compound	space group	functional	theoretical band gap [eV]
MgZrN2	I41/amd	HSE06+D3	1.54